Computed values

LDA on r²SCAN+rVV10 geometries gives a short-circuited Ru(0001)/Hf$_{0.5}$Zr$_{0.5}$O$_2$(111)/Ru(0001) capacitor with a polar Pca2_1 film (6 cation planes thick, ordered alloy, hcp Ru strained to fit the film, abrupt single-domain model, polarization counted from cubic fluorite, with Zn in place of all the outermost cations and 1 O removed for each outermost cation at its top interface, polarized away from the top interface) (remark: the same calculation in HSE06 missed its lab check) an electron barrier (interface that the polarization points away from) of 2.55 eV, an electron barrier (interface that the polarization points toward) of 1.64 eV, a hole barrier (interface that the polarization points away from) of 1.41 eV and a hole barrier (interface that the polarization points toward) of 2.31 eV.

r²SCAN+rVV10 gives a shorted capacitor of wurtzite AlN (0001) between Ni(001) electrodes (8 cation planes thick, fcc Ni strained to fit the film, abrupt single-domain model) (remark: the same calculation in HSE06 missed its lab check; the electrode is strained by up to 5.8%) an electron barrier (interface that the polarization points away from) of 2.98 eV, an electron barrier (interface that the polarization points toward) of 3.09 eV, a hole barrier (interface that the polarization points away from) of 1.95 eV and a hole barrier (interface that the polarization points toward) of 1.84 eV.

TASK on r²SCAN+rVV10 geometries predicts that a wurtzite-type Al$_{0.67}$Sc$_{0.33}$N(0001) capacitor with Ti-terminated TiN(111) electrodes at zero bias (8 cation planes thick, zigzag ordering of the rarer cation, rock-salt TiN electrode strained to the film, abrupt single-domain, Ru substituted for all metal of the first electrode plane at the top interface, P oriented toward the top interface) (remark: the same calculation in HSE06 missed its lab check; the electrode is strained by up to 5.6%) has an electron barrier (interface that the polarization points away from) of 0.90 eV, an electron barrier (interface that the polarization points toward) of 2.16 eV, a hole barrier (interface that the polarization points away from) of 3.09 eV and a hole barrier (interface that the polarization points toward) of 1.83 eV.

PBEsol with a finer k-mesh on r²SCAN+rVV10 geometries predicts that a T-phase (P4mm) PbZr$_{0.5}$Ti$_{0.5}$O$_3$ (001) layer between two grounded Au (001) contacts (16 cation planes thick, ending in (Zr,Ti)O2 below and PbO above, ordered alloy, fcc Au strained to fit the film, abrupt single-domain model, polarized toward the top interface) (remark: the same calculation in HSE06 missed its lab check; sensitive to the k-mesh) has an electron barrier (interface that the polarization points away from) of 1.58 eV, an electron barrier (interface that the polarization points toward) of 0.66 eV, a hole barrier (interface that the polarization points away from) of 0.83 eV and a hole barrier (interface that the polarization points toward) of 1.75 eV.

HSE06 band edges on the r²SCAN+rVV10 line-up gives the short-circuited TiN(111)/Pca2_1-Hf$_{0.5}$Zr$_{0.5}$O$_2$(001)/TiN(111) heterostructure with each electrode terminated by its Ti plane (8 cation planes thick, ordered alloy, rock-salt TiN strained to fit the film, abrupt single-domain model, polarization counted from cubic fluorite, with La in place of all the outermost cations and 1/2 O removed for each outermost cation at its top interface, polarized away from the top interface) (remark: this method missed its lab check; the film became distorted at an interface) an electron barrier (interface that the polarization points away from) of 2.21 eV, an electron barrier (interface that the polarization points toward) of 0.77 eV, a hole barrier (interface that the polarization points away from) of 3.54 eV and a hole barrier (interface that the polarization points toward) of 4.98 eV.

PBEsol on r²SCAN+rVV10 geometries predicts that a shorted MIM capacitor with a wurtzite Al$_{0.67}$Sc$_{0.33}$N(0001) dielectric and Mo(110) electrodes (8 cation planes thick, ordered alloy with zigzag chains of the rarer cation, bcc Mo strained to fit the film, abrupt single-domain model, with Nb in place of the metal of the electrode's first plane at its top interface, polarized toward the top interface) (remark: the same calculation in HSE06 missed its lab check) has an electron barrier (interface that the polarization points away from) of 0.82 eV, an electron barrier (interface that the polarization points toward) of 1.10 eV, a hole barrier (interface that the polarization points away from) of 2.04 eV and a hole barrier (interface that the polarization points toward) of 1.75 eV.

LDA on r²SCAN+rVV10 geometries predicts that a slab of Pca2_1 Hf$_{0.5}$Zr$_{0.5}$O$_2$(001) in contact on both sides with the Si face of short-circuited CoSi$_2$(001) electrodes (8 cation planes thick, ordered alloy, fluorite-type CoSi2 strained to fit the film, abrupt single-domain model, polarization counted from cubic fluorite, with 1/2 O added and 1/2 H added for each outermost cation at its top interface, polarized away from the top interface) (remark: the same calculation in HSE06 missed its lab check; the electrode is strained by up to 5.1%; an electrode reconstructed) has an electron barrier (interface that the polarization points away from) of 1.99 eV, an electron barrier (interface that the polarization points toward) of 1.30 eV, a hole barrier (interface that the polarization points away from) of 1.97 eV and a hole barrier (interface that the polarization points toward) of 2.66 eV.

HSE06 band edges on the r²SCAN+rVV10 line-up predicts that a (001) slab of Hf$_{0.5}$Zr$_{0.5}$O$_2$ in the polar orthorhombic Pca2_1 phase between the LaO faces of shorted LaNiO$_3$(001) electrodes (8 cation planes thick, ordered alloy, cubic perovskite LaNiO3 strained to fit the film, abrupt single-domain model, polarization counted from cubic fluorite) (remark: this method missed its lab check; the electrode is strained by up to 6.2%; an electrode reconstructed) has an electron barrier (interface that the polarization points away from) of 3.37 eV, an electron barrier (interface that the polarization points toward) of 3.00 eV, a hole barrier (interface that the polarization points away from) of 2.36 eV and a hole barrier (interface that the polarization points toward) of 2.73 eV.

LDA on r²SCAN+rVV10 geometries predicts that a shorted capacitor of wurtzite Zn0.67Mg0.33O (0001) between W(110) electrodes (8 cation planes thick, ordered alloy with zigzag chains of the rarer cation, bcc W strained to fit the film, single domain) (remark: the same calculation in HSE06 missed its lab check; the electrode is strained by up to 5.7%; an interface reacted; carriers spilled into the film in r2SCAN+rVV10, so barriers and fields reflect a pinned band edge, not the interface) has an electron barrier (interface that the polarization points away from) of -0.74 eV, an electron barrier (interface that the polarization points toward) of -0.15 eV, a hole barrier (interface that the polarization points away from) of 2.40 eV and a hole barrier (interface that the polarization points toward) of 1.81 eV.

LDA on r²SCAN+rVV10 geometries predicts that (001)-oriented m-HfO$_2$ (P21/c) between two rhodium (110) electrodes shorted to each other (8-cation-plane film at the polar phase's lattice, twofold axis a ∥ the polar phase's long axis, fcc Rh strained to fit the film, abrupt single-domain) (remark: the same calculation in HSE06 missed its lab check) has an electron barrier (mean of both interfaces) of 1.38 eV and a hole barrier (mean of both interfaces) of 2.59 eV.

self-consistent HSE06 on r²SCAN+rVV10 geometries predicts that a wurtzite-type Al$_{0.67}$Sc$_{0.33}$N(0001) capacitor with V-terminated VN(111) electrodes at zero bias (thickness = 8 cation planes, lower-concentration cation in ordered zigzag chains, misfit strain applied to the rock-salt VN electrodes, abrupt interfaces and a single domain assumed) (remark: the same calculation in HSE06 missed its lab check; an electrode reconstructed; a hybrid is unreliable in the metal) has an electron barrier (interface that the polarization points away from) of 1.20 eV, an electron barrier (interface that the polarization points toward) of 2.03 eV, a hole barrier (interface that the polarization points away from) of 3.03 eV and a hole barrier (interface that the polarization points toward) of 2.21 eV.

TASK on r²SCAN+rVV10 geometries predicts that a shorted capacitor of monoclinic (P21/c) ZrO2 (001) between Rh(110) electrodes (8 cation planes thick, clamped to the polar phase's lattice, twofold axis a along the polar phase's long axis, fcc Rh strained to fit the film, abrupt single-domain model) (remark: the same calculation in HSE06 missed its lab check) has an electron barrier (mean of both interfaces) of 1.73 eV and a hole barrier (mean of both interfaces) of 3.22 eV.